Computed values

Task: estimate the r2SCAN+rVV10 result for an Al atom (bonded to 2 C and Cl, and to O of the surface) of intact adsorbed AlMe2Cl on OH- and NH-covered beta-phase Si3N4(0001) (6.0 and 6.0 per nm², respectively) (surface coverage 0.67 nm⁻²) (remark: the surface is metastable, as it has a lower form; a bond of the surface opens).
Answer: length of the Al–C bond 1.96 Å, length of the Al–Cl bond 2.27 Å, adsorbate–surface Al–O bond length 1.82 Å and vertical position with respect to the top non-H surface atom prior to adsorption 1.7 Å